Calculations on MnP-type NiGe (001) (8.6 Å thick layer) with DFT (LDA) (remark: doubtful: it includes the strain energy of another functional's geometry) yield a specific surface energy of 1.83 J/m2.

With DFT (r2SCAN), we obtain for ordered SrMgSi0.5Sn0.5 (P2_1/m) a formation energy per atom of -0.56 eV per atom.

Calculations on Ti4MnSe8 (001) (F-43m) (15.5 Å thick layer) with hybrid DFT (HSE06) yield a magnetization M of 0.54 μB/atom.

Calculations on Zr2Zn3 (100) (P4/mbm) (12.9 Å thick layer) with DFT (LDA) yield a near-Fermi-level density of states (DOS, window half-width ≈ 0.2 eV) of 0.666 states/eV per atom.

Calculations on a neutral silicon antisite on the tellurium site (Si(Te)) in Na2SiTeO6 (R3) (40-atom host supercell) with DFT-PBEsol yield a total spin moment per cell of 2 μ_B and a highest spin magnetic moment among all atomic sites of 0.441 μ_B.

Calculations on HfPo (10-10) (P6_3/mmc) (9.6 Å thick layer) with hybrid DFT (HSE06) yield a theoretical band-gap energy of 0.00 eV.

With revTPSS, we obtain for MgBe2Se3 (010) (Cc) (11.5 Å thick layer) a theoretical minimum vertical band gap of 3.024 eV.

With DFT (r2SCAN), we obtain for the (100) surface of SrScSn (P4/nmm) (7.2 Å film) an average nearest-neighbor distance of 3.107 Å, a slab thickness between the outermost nuclei of 4.685 Å and a shortest interatomic distance of 2.871 Å.

Calculations on ordered Zn0.5Cd0.25Hg0.25Te0.25Se0.75 (Cm) with DFT-PBEsol (remark: doubtful: the gap is so narrow that the bands may be inverted) yield an electron effective mass m* of 0.04 mₑ.

With DFT (r2SCAN), we obtain for a slab cut parallel to the (001) plane of Nb2W (with a thickness of about 10 Å) a near-Fermi-level density of states (DOS, window half-width ≈ 0.2 eV) of 1.145 states/eV per atom.

Calculations on lithium at the nickel position (Li(Ni)) in RuPtNi2Si8 (P-1) (1/6 substitution) with DFT-PBEsol yield a near-Fermi-level density of states (DOS, window half-width ≈ 0.4 eV) of 0.284 states/eV per atom.

Calculations on cadmium at the indium position (Cd(In)) (site 1 of 2) in In4BSb5 (Cm) (1/12 substitution) with DFT (LDA) (remark: doubtful: it includes the strain energy of another functional's geometry) yield a substitution energy E_sub of 0.38 eV.